Calculated properties

Crystal  Symmetry  Functional  Drude plasma energy ħΩ_p [eV]  Root mean square (RMS) electron velocity on the Fermi surface [×10⁵ m/s]  Interconnect figure of merit ρλ [×10⁻¹⁶ Ω m²]  Minimum plasma energy ħω_p [eV]  Highest plasma frequency ωp in any direction [eV]  Resistivity × MFP along the best axis [×10⁻¹⁶ Ω m²]
Hf4RhPd3  Pm  r2SCAN  3.10  3.12  17.2  3.08  3.12  16.6
tetragonal Cu3PtSr2As4  P-4m2  r2SCAN  4.40  5.91  16.9  2.92  4.97  13.8
orthorhombic AlIr2Zr2  Immm  r2SCAN  4.37  4.38  12.5  3.29  5.27  9.12
orthorhombic Bi5InCa2  Cmmm  r²SCAN+rVV10  5.83  8.64  13.5  5.56  6.11  13.1